DFT results

Crystal	Space group	System	Theory	Remark	Principal ¹⁷O hyperfine value (smallest in size) [MHz]	Principal ¹⁷O hyperfine value (middle in size) [MHz]	Principal ¹⁷O hyperfine value (largest in size) [MHz]	Core-polarization part of the isotropic ¹⁷O hyperfine coupling [MHz]
α-aluminum oxide	No. 167	carbon–gallium complex (CO–GaAl), charge 0, spin 1, about C1 symmetry, nucleus: O with 4 Al at 1.86 to 2.06 Å, 2.6 Å from the atom with the most spin	hybrid DFT (HSE06)	-	-10.5	-10.9	-26.5	4.02
monoclinic ZrO2	P21/c	Bi on Zr's site, charge 0, spin 1/2, about C1 symmetry, nucleus: O with 3 Zr at 2.13 to 2.26 Å and 1 Bi at 2.35 Å, 2.35 Å from the atom with the most spin	hybrid DFT (HSE06)	this charge is never the stable one	-17.5	-17.6	-47.0	7.83
monoclinic gallium(III) oxide	-	nitrogen–zinc complex (NO–ZnGa), charge +3, spin 1/2, on the Ga site with 4 O at a mean 1.84 Å and the O site with 3 Ga at a mean 1.91 Å, about Cs symmetry, nucleus: O with 3 Ga at 1.78 to 1.99 Å, 4.22 Å from the atom with the most spin, mean of 2 alike	hybrid DFT (HSE06)	-	-1.32	-1.33	-4.40	0.72
HZO (HfZrO4)	No. 7	silicon–strontium complex (SiHf–SrHf), polar orthorhombic phase, Hf and Zr in alternate (001) planes, charge -1, spin 1/2, about C1 symmetry, nucleus: O with 1 O at 2.07 Å, 1 Hf at 2.14 Å and 2 Zr at 2.15 to 2.27 Å, with the most spin	hybrid DFT (HSE06)	this charge is never the stable one	14.6	15.5	-272	82.1